First-principles data

Compound & System & Theory & Remark & Result \\
\hline
InGaZnO$_{4}$ in the amorphous phase & O atom (bonded to 1 In and 2 Ga; 3.86 Å from the defect) at an O vacancy (charge +2; the missing O was bonded to 2 In and 1 Zn; nearest metals Zn at 2.1 Å, In at 2.2 Å, In at 2.4 Å, Ga at 3.1 Å and Ga at 3.4 Å) & r2SCAN & such values missed their lab check; a learned potential made the glass & electric quadrupole coupling constant C_Q of the O-17 nucleus 5.41 MHz; quadrupolar asymmetry 0.57 \\
non-crystalline In–Ga–Zn oxide with [In]:[Ga]:[Zn] = 2:1:1 & O atom (bonded to 3 In; 3.23 Å from the defect) at an O vacancy (charge 0; the missing O was bonded to 4 In; nearest metals In at 1.7 Å, In at 1.9 Å, In at 2.4 Å, In at 2.7 Å and In at 3.6 Å) & HSE06 on r²SCAN geometries & such values missed their lab check; a learned potential made the glass & electric quadrupole coupling constant C_Q of the O-17 nucleus 4.56 MHz \\